First-principles data

Within RPBE on rescaled r2SCAN geometries, a free-standing 0.83 nm diameter [2-1-10] nanowire of MoP (space group P-6m2) (12 atoms per repeat, as Mo6P6) (remark: functionals differ widely on its moments) is found to have a largest atomic moment, m_max of 0.55 μB, a minimum local magnetic moment (negative if antiparallel to the largest) of -0.03 μB and a Σμ_i over all atoms in the 12-atom cell of 0.54 μB.
a sliding vdW heterobilayer (top layer PtSe₂, bottom layer ZrS₂, 0° twist, initial stacking AbC AbC, final stacking AbC BcA) (atomic planes listed from the bottom, A/B/C for anions, layers strained to share one in-plane unit cell) was studied in HSE06-D3(BJ) on r2SCAN+rVV10 geometries (remark: not checked against measurements), where its change in the electrostatic potential rise from the vacuum below to the vacuum above equals 65.5 mV and its switchable 2D sheet polarization (half the size of the change in dipole per area normal to the plane) equals 0.290 pC/m.
Within DFT-r2SCAN, an O atom (of a hydroxyl; neighbours Zn at 2.04 Å (which has 4 O), Zn at 2.12 Å (4 O), Zn at 2.21 Å (5 O); H at 0.972 Å; 0.97 Å from the defect) at interstitial H (charge -1; as a hydroxyl; nearest metals Zn at 2.4 Å, Zn at 2.6 Å, Zn at 2.7 Å, Zn at 2.7 Å and Zn at 2.9 Å) in non-crystalline In-Zn oxide of metal composition In:Zn = 1:1 (remark: such values missed their lab check; a learned potential made the glass; it may ionize in a larger cell; metals trap two of the electrons, and in HSE06 such forms are almost never as stable as charge +1; includes a lasting rearrangement of the glass) is found to have a ¹⁷O quadrupole coupling constant (C_Q) of -5.87 MHz and an EFG asymmetry parameter η of 0.78.
A Si atom (bonded to H and 3 Cl, and to O of the surface) of intact adsorbed SiHCl3 on amorphous InGaZnO4 with 6.9 OH per nm² (coverage 0.86 per nm²) was studied in r2SCAN ΔSCF on r2SCAN+rVV10 geometries (remark: not checked against measurements; one small patch, and a learned potential made the glass; the surface is metastable, as it has a lower form; at best metastable, as a reacted form is lower; a bond of the surface opens), where its Si 2p3/2 core-level binding energy shift ΔEB referenced to Si coordinated by H and 3 Cl in the free SiHCl₃ molecule equals -2.26 eV, its initial-state part of the Si 2p3/2 shift (relative to Si bonded to H and 3 Cl in gaseous SiHCl3) equals -0.69 eV and its final-state (screening) part of the Si 2p3/2 shift (relative to Si bonded to H and 3 Cl in gaseous SiHCl3) equals -1.57 eV.